DFT results

Crystal & Space group & Theory & Average electronic part of the relative permittivity & Long-wavelength refractive index n$_{∞}$ averaged over polarisation directions \\
\hline
F$_{6}$PdTl$_{2}$ & P-3m1 & HLE16 & 3.035 & 1.742 \\